Calculated properties

iron(II) aluminate spinel was studied in r2SCAN+U, where its spin magnetic moment of Fe equals 3.31 μB.